[r²SCAN+rVV10] Wulff shape of antipolar orthorhombic (Pbca) ZrO2, long axis a, with water at a chemical potential of -1.0 eV from a free molecule's energy at 0 K, built from the faces (001), (010), (011), (100), (201), (210), (211) (remark: not checked against measurements): area share of the (211) faces = 51 %, area share of the (100) faces = 14 %, area share of the (001) faces = 12 %, area share of the (010) faces = 12 %, area share of the (011) faces = 9 %, area share of the (201) faces = 3 %